Simulation summary

With DFT-PBEsol, we obtain for a neutral He interstitial in trigonal RuTlTeO6 (space group P312) (27-atom simulation cell, with respect to the elemental phases) a formation enthalpy of 0.8 eV.

Calculations on a neutral Ni interstitial in tetragonal Sr2Pt4NiGa3 (space group P-4m2) (30-atom simulation cell, with respect to the elemental phases) with DFT-HSE06 (remark: doubtful: it includes the strain energy of another functional's geometry) yield a formation enthalpy of 1.6 eV.

With DFT-r2SCAN, we obtain for the neutral Fe vacancy in rhombohedral FeZnSn2O6 (space group R3) (40-atom simulation cell, with respect to the elemental phases) (remark: doubtful: the reference from which the result counts may be unsound) a formation enthalpy of 0.1 eV.

With DFT-PBEsol, we obtain for a neutral In vacancy (next to 3 Cu, 6 In and 2 Ni) in NiCuIn3 (space group P3m1) (30-atom cell, from the pure elements) a formation enthalpy of 0.9 eV.

Calculations on the neutral Sb vacancy in tetragonal Ga3As2Sb (space group P-4m2) (24-atom simulation cell, with respect to the elemental phases) with SOGGA yield a formation enthalpy of 2.4 eV.

Calculations on neutral antisite Ag on the Ir sublattice in tetragonal IrCo3Ag3Cu (space group P-4m2) (32-atom simulation cell, with respect to the elemental phases) with DFT-r2SCAN (remark: doubtful: it includes the strain energy of another functional's geometry) yield a formation enthalpy of -0.6 eV.

With DFT-r2SCAN, we obtain for the neutral Li vacancy in triclinic NaLiMnS2 (space group P1) (30-atom simulation cell, with respect to the elemental phases) a formation enthalpy of 3.3 eV.

Calculations on the neutral I vacancy in tetragonal Ac3O4I (space group P4/mmm) (32-atom simulation cell, with respect to the elemental phases) with SevenNet-0 (machine-learned potential) yield a formation enthalpy of 1.9 eV.

Calculations on a neutral Al vacancy (site 4 of 4) in In2Al4AsSb5 (space group P1) (24-atom cell, from the pure elements) with DFT-r2SCAN (remark: doubtful) yield a formation enthalpy of 2.6 eV.

Calculations on the neutral Pd vacancy in rhombohedral Pd3Tl2Se2 (space group R-3m) (28-atom simulation cell, with respect to the elemental phases) with OFR2 (remark: doubtful: it includes the strain energy of another functional's geometry) yield a formation enthalpy of 0.7 eV.

With DFT-r2SCAN, we obtain for a neutral Lu interstitial in Lu3AlO6 (space group R-3) (40-atom cell, from the pure elements) (remark: doubtful) a formation enthalpy of 5.3 eV.

With PET-OMAD-S (machine-learned potential), we obtain for the neutral Hf vacancy in rhombohedral Sc4HfN4 (space group R-3m) (36-atom simulation cell, with respect to the elemental phases) a formation enthalpy of 5.0 eV.

Calculations on a neutral H interstitial in La3Ru2 (space group R-3c) (30-atom cell, La-rich) with PET-OMAD-S (machine-learned potential) yield a formation enthalpy of -0.7 eV.

Calculations on a neutral Sc vacancy in YScAgCu (space group P4mm) (32-atom cell, from the pure elements) with DFT-PBEsol yield a formation enthalpy of 1.5 eV.

With vdW-DF2, we obtain for a neutral H interstitial in cubic SrW4O12 (space group Im-3m) (34-atom simulation cell, with respect to the elemental phases) (remark: doubtful: it includes the strain energy of another functional's geometry) a formation enthalpy of 3.0 eV.

With DFT-r2SCAN, we obtain for the neutral Pd vacancy (next to 9 Pd and 3 Zn) in hexagonal Pd5Zn (space group P-62m) (36-atom host supercell, Pd-rich regime) a formation enthalpy of 1.0 eV.

With DFT-r2SCAN, we obtain for neutral antisite Al on the Ti sublattice in monoclinic Hf4Ti2Al3C3 (space group C2/c) (24-atom simulation cell, with respect to the elemental phases) a formation enthalpy of 2.2 eV.

Calculations on neutral antisite Zr on the Fe sublattice in tetragonal ZrFe4Al8 (space group I4/mmm) (26-atom simulation cell, with respect to the elemental phases) with PET-OMat-S (machine-learned potential) yield a formation enthalpy of 2.3 eV.

With DFT-r2SCAN, we obtain for the neutral Ba vacancy (site 2 of 2) in trigonal Ba3Sc2TaO9 (space group P-3m1) (30-atom simulation cell, with respect to the elemental phases) a formation enthalpy of 10.2 eV.

With r2SCAN+SOC, we obtain for the neutral Zn vacancy (site 1 of 2) in orthorhombic Sr2AuZn3 (space group Fmmm) (36-atom simulation cell, with respect to the elemental phases) (remark: doubtful: it includes the strain energy of another functional's geometry) a formation enthalpy of 0.7 eV.

Calculations on the neutral In vacancy (site 4 of 4) in monoclinic In4GaAl2N7 (space group Cm) (28-atom simulation cell, with respect to the elemental phases) with AM05 (remark: doubtful: it includes the strain energy of another functional's geometry) yield a formation enthalpy of 6.2 eV.

With DFT-PBEsol, we obtain for a neutral Mg-on-Si antisite in Mg2Si (space group Fm-3m) (48-atom cell, Si-rich) a formation enthalpy of 3.0 eV.

Calculations on a neutral Rh vacancy in SrRhGa3 (space group I4mm) (25-atom cell, from the pure elements) with DFT-PBEsol yield a formation enthalpy of 1.6 eV.

Calculations on neutral antisite As on the In sublattice (site 2 of 6) in monoclinic In3AlN2As2 (space group Pm) (32-atom simulation cell, with respect to the elemental phases) with DFT-HSE06 (remark: doubtful: it includes the strain energy of another functional's geometry) yield a formation enthalpy of 0.9 eV.

Calculations on neutral antisite Cu on the Pt sublattice (site 4 of 5) in triclinic Pt5Cu6 (space group P1) (33-atom host supercell, Pt-rich regime) with DFT-HSE06 (remark: doubtful: it includes the strain energy of another functional's geometry) yield a formation enthalpy of 0.2 eV.

With DFT-PBEsol, we obtain for the neutral Te vacancy (site 1 of 5) in rhombohedral Ga7Te10 (space group R32) (34-atom host supercell, Ga-rich regime) a formation enthalpy of 1.8 eV.

Calculations on a neutral P vacancy (site 3 of 8) in In3GaAl4P8 (space group Pm) (32-atom cell, from the pure elements) with DFT-PBEsol (remark: doubtful) yield a formation enthalpy of 3.0 eV.

With DFT-r2SCAN, we obtain for a neutral Zr vacancy (site 1 of 2) in YZr3N4 (space group Cmmm) (32-atom cell, from the pure elements) (remark: doubtful) a formation enthalpy of 4.0 eV.

Calculations on the neutral S vacancy in hexagonal Nb4B2SnS (space group P-6m2) (32-atom simulation cell, with respect to the elemental phases) with r2SCAN+D3(BJ) yield a formation enthalpy of 4.3 eV.

With DFT-HSE06, we obtain for the neutral Ge vacancy in monoclinic SrAu3Ge (space group C2/m) (30-atom simulation cell, with respect to the elemental phases) (remark: doubtful: it includes the strain energy of another functional's geometry) a formation enthalpy of 1.4 eV.

With mBEEF, we obtain for the neutral Y vacancy (14-fold site) in trigonal Y9In3O2 (space group P-3m1) (28-atom simulation cell, with respect to the elemental phases) (remark: doubtful: it includes the strain energy of another functional's geometry) a formation enthalpy of 0.7 eV.

Calculations on the neutral O vacancy in orthorhombic Lu5Si3O (space group Fmmm) (36-atom simulation cell, with respect to the elemental phases) with DFT-PBEsol yield a formation enthalpy of 6.1 eV.